Computed values

formula  case  method  remark  isotropic ⁹¹Zr hyperfine coupling a [MHz]
baddeleyite (ZrO2)  nearest-neighbor V_O–C_O pair, charge +1, spin 1/2, on the O site with 4 Zr at a mean 2.21 Å and the O site with 3 Zr at a mean 2.09 Å, about C1 symmetry, nucleus: Zr with 6 O at 2.06 to 2.32 Å and 1 C at 2.39 Å, 2.39 Å from the atom with the most spin  DD-PBE0 on HSE06 geometries  this charge is never the stable one; the isotropic part is numerically unsure by about 3 MHz; the isotropic part lacks core polarization  -17.5